Calculated properties

With rev-vdW-DF2, we obtain for SiI2N(CH3)2 on (110)-oriented tetragonal MoSi2 with a mixed Mo/Si terminating layer (remark: an adsorbate has partly split; some starts fell apart, so it may be short-lived) a net charge of the adsorbed species by Bader analysis of -0.41 e, a work-function difference between the surface with and without the adsorbate, one adsorbate per 1.25 nm² of -0.27 eV and a highest-frequency harmonic mode of the adsorbate of 3027 1/cm.
With HSE06, we obtain for a Pt_i center in ordered Hf0.5Zr0.5O2 in P-1 (chemically ordered alloy) (remark: a lower state may be missing; spin-orbit coupling matters here, and is left out; less sure for a partly filled d or f shell; the host's gap may be too narrow; this method missed its lab check) a (+2/+4) transition level above the valence band of 0.83 eV, a (+2/+4) transition level below the conduction band of 4.62 eV, a (0/+2) transition level above the valence band of 3.43 eV, a (0/+2) transition level below the conduction band of 2.02 eV, a (-2/0) transition level above the valence band of 4.36 eV and a (-2/0) transition level below the conduction band of 1.09 eV.
With r2SCAN, we obtain for F bound to the Al vacancy in Ti2AlC in P63/mmc (F adjacent to 3 Ti) a d_min(F-Ti) of 2.10 Å and an off-center displacement of F from the vacancy at the nearest ideal Al site of 1.08 Å.
Calculations on the elementary step Al(acac)(CH3)2* → Al(acac)(CH3)* + CH3* on the ruthenium (10-11) surface (acac: acetylacetonate) with harmonic transition-state theory on RPBE//rev-vdW-DF2 yield a log10(k_f/s⁻¹) at 200 °C of 11.8, a log10(k_f/s⁻¹) at 300 °C of 11.9, a log10(k_f/s⁻¹) at 400 °C of 12.1, a log10 of the site-normalized backward rate constant in s⁻¹ at unit coverages, 300 °C of 5.7 and a log10 of the reaction probability per incident gas molecule at 300 °C of -5.4.
With r2SCAN-D4/SMD//B3LYP-D4, we obtain for aqueous HCl attack on the In-O bond joining In(OH)2(H2O) and OSn(OH)3 in a cluster model of an In/Ga/Zn/Sn oxide like IGZO or ITO (via initial addition of the incoming ligand to the metal, 1 M etchant as a preformed complex, 3 added explicit waters) (remark: this method missed its lab check; includes the metal's uptake of water; the metal may hold too few waters; forms with a further bridge, which can be much lower, were left out) a ΔG‡(TS1) vs. separated reactants (In–Cl formation, 25 °C) of -106.0 kJ/mol and a product-complex free energy at 25 °C, referenced to the free reactants of -128.9 kJ/mol.
With RPBE//rev-vdW-DF2, we obtain for Cl transfer to the surface (Al(CH3)2Cl* → Al(CH3)2* + Cl*) on the Al-terminated Al3Ta(110) slab with a preadsorbed C layer of 8.6 atoms nm⁻² (slab area 1.4 × 10⁻¹⁴ cm² per cell) (remark: the surface itself rearranges; the layer rearranges into a higher form than its reference, and a lower one may exist; the layer rearranges into a lower form than its reference; the layer has a lower arrangement that the search missed; may include a further rebuilding of the surface; further bonds break past the saddle) an E_TS − E(separately adsorbed products) of 0.96 eV.
With LAK on r2SCAN geometries, we obtain for an O atom (bonded to 2 In and 1 Zn; to 2 In and 2 Zn without the defect; 2.74 Å from the defect) at an O vacancy holding one H (charge +1; as H on metal; the missing O was bonded to 4 In; nearest metals In at 2.0 Å, In at 2.3 Å, In at 2.5 Å, In at 2.9 Å and Zn at 3.4 Å) in amorphous indium-zinc oxide (5:1 In:Zn) (remark: such values missed their lab check; a learned potential made the glass) a ¹⁷O C_Q of 4.13 MHz.
Calculations on Hg on Al's site in alpha-Al2O3 in R-3c (net spin 1 μB at charge +2 and 2 μB at charge +1) with HISS (remark: such values missed their lab check) yield a lattice relaxation energy in charge state +2, starting from the relaxed structure of charge state +1 of 1.07 eV, a Huang–Rhys S of the final charge state +2 after a vertical transition at the geometry of charge state +1 of 17, an effective phonon energy ħΩ in charge state +2, along the +2/+1 configuration coordinate of 49 meV, a lattice relaxation energy in charge state +1, starting from the relaxed structure of charge state +2 of 1.32 eV, a Huang–Rhys S of the final charge state +1 after a vertical transition at the geometry of charge state +2 of 22 and an effective phonon energy ħΩ in charge state +1, along the +2/+1 configuration coordinate of 49 meV.
With r2SCAN, we obtain for an In atom (bonded to 5 O; to 6 O without the defect; 2.48 Å from the defect) at an O vacancy (charge 0; the missing O was bonded to 3 In; nearest metals In at 1.7 Å, In at 2.3 Å, In at 2.5 Å, In at 3.0 Å and In at 3.2 Å) in amorphous indium-zinc oxide (2:1 In:Zn) (remark: such values missed their lab check, which had only other elements; a learned potential made the glass; the structure isn't a minimum in HSE06) a ¹¹⁵In C_Q of -304 MHz and a quadrupolar asymmetry of 0.68.
With HISS, we obtain for F_i-Pt_Si in diamond cubic Si (total spin moment of 1 μB in the 0 charge state and 0 μB in the -1 charge state, with a metastable structure in the -1 charge state) (remark: such values missed their lab check) a lattice relaxation energy in charge state 0, starting from the relaxed structure of charge state -1 of 0.16 eV, a Huang–Rhys S of the final charge state 0 after a vertical transition at the geometry of charge state -1 of 8.5, an effective phonon energy ħΩ in charge state 0, along the 0/-1 configuration coordinate of 18 meV, a lattice relaxation energy in charge state -1, starting from the relaxed structure of charge state 0 of 0.14 eV, a Huang–Rhys S of the final charge state -1 after a vertical transition at the geometry of charge state 0 of 8.0 and an effective phonon energy ħΩ in charge state -1, along the 0/-1 configuration coordinate of 17 meV.
Calculations on the reaction Al* + F* + Zn(C2H5)2(g) → Al(C2H5)* + ZnF(C2H5)(g) at a top Al atom (originally bonded to 5 F) on α-AlF3 (11-20) (periodic surface cell, 1.39 nm² in area) with RPBE//r2SCAN+rVV10 (remark: not checked against measurements) yield a reaction energy for uptake of the ligand of 0.76 eV.
With binary-encounter-Bethe (BEB) theory on G0W0 levels//ωB97X-D3(BJ), we obtain for gaseous TaCl4(NHtBu) (name: (tert-butylamido)tetrachlorotantalum) (remark: not checked against measurements) a peak electron-impact total ionization cross section (TICS) of 32.0 Å² and an E(σ_max) for electron-impact ionization of 71 eV.
With r2SCAN-D4//ωB97X-D3(BJ), we obtain for the reactant complex of the gas-phase protolysis Ti(N(CH3)2)2Cl2 + HCOOH → Ti(N(CH3)2)(HCOO)Cl2 + HN(CH3)2 (singlet spin state) (remark: not checked against measurements) an enthalpy change from the free reactants at 298 K of -42.8 kJ/mol.
Calculations on the aqueous cleavage of the Si-C bond of Si(OH)2F-CH3 (a cluster model of a low-k organosilicate) by water (helped by NH3) (3 further explicit waters, etchant at 1 mol/L, associative path) with ωB97M-V/SMD//B3LYP-D4 (remark: this method missed its lab check) yield a gas-phase electronic term ΔE‡_gas of the Gibbs energy of activation at 25 °C of 81.0 kJ/mol, a continuum solvation correction ΔΔG_solv to the free-energy barrier at 25 °C of 14.7 kJ/mol, a ΔZPE term of the free-energy barrier ΔG‡ at 25 °C of 3.2 kJ/mol, a thermal contribution to the activation enthalpy (excluding zero-point energy) at 25 °C of -2.4 kJ/mol and an entropy term (-TΔS) of the free energy barrier at 25 °C of 57.2 kJ/mol.
Calculations on the reaction Sn-O + H2O → Sn-OH + H-O of one molecule with one Sn-O bond in a-SnO2 (one scissile bond of 2.05 Å selected for a low-lying transition state, with 5 O around the target Sn and 3 Sn around the leaving O, whose other bonds are at 106° and 126° to it) with rev-vdW-DF2 on r2SCAN+rVV10 geometries (remark: barely checked against measurements; a learned potential made the glass; other bonds change too; probably about 0.2 eV too low, to judge by coupled cluster on molecules; the search is unsure in glasses with a metal; next to no barrier is left with zero-point energy; the attacked bond doesn't fully break) yield an activation barrier ΔE‡ referenced to the molecule's most stable precursor state at the bond of 0.02 eV.
Calculations on vacancy-mediated Ge diffusion in MoP in P-6m2 (P-substitutional, in a pair with V_P, rich limits at Δμ_i = 0 or zero vacancy formation energy, whichever is reached first, without other compounds) with PBEsol on r2SCAN geometries (remark: the same calculation in r2SCAN missed its lab check; diffusion in real samples may be far faster) yield an E_a for diffusion, equilibrium c_v, Mo-rich of 3.57 eV and an E_a for diffusion, equilibrium c_v, P-rich of 5.09 eV.